First-principles data

Crystal	System	Functional	Shortest F-Ru bond length between adsorbate and surface [Å]	Shortest F-H bond length between adsorbate and surface [Å]
F2 adsorbed on Ru(0001), with a full layer of H in fcc hollows	coverage 0.99 per nm², reacted: split into HF (with H from the surface, unbound) and F (on Ru), 1 F-F bond opened	r²SCAN+rVV10	2.27	0.94